DFT results

Zr_{Ti} in Ruddlesden–Popper Sr3Ti2O7 (#139) (1 in 8) was studied in GGA-PBEsol, where its energy of substitution equals 0.0 eV. Within r²SCAN+rVV10, Ti3WCo2 (1 0 1) (#123) (11.5 Å film) is found to have a D(E) averaged from about 0.2 eV below to about 0.2 eV above E_F of 0.991 states/eV per atom. Cu3Al (11-20) (#156) (4.0 Å film) was studied in rev-vdW-DF2, where its calculated bandgap equals 0.0 eV. FeCo3Ni2 (11-20) (#156) (6.1 Å film) was studied in r²SCAN, where its D(E) averaged from about 0.2 eV below to about 0.2 eV above E_F equals 0.828 states/eV per atom, its near-E_F spin polarization equals -68.25 % and its maximum atom-resolved spin moment equals 3.233 μ_B. Within r²SCAN, ScAu8Ga2 (0 0 1) (#12) (6.5 Å film) is found to have a work function φ of 4.4 eV. Sb_{Co} in full-Heusler FeCo2Ga (1 in 16) was studied in GGA-PBEsol, where its energy of substitution equals 3.1 eV. Within GGA-PBEsol, Ca3PbCu4As4F4 (#107) is found to have a D(E) averaged from about 0.4 eV below to about 0.4 eV above E_F of 0.382 states/eV per atom and an ω_max(Γ) of the simulation cell of 379.6 cm^-1. Ta3Nb2Fe (#65) was studied in HSE, where its calculated bandgap equals 0.0 eV.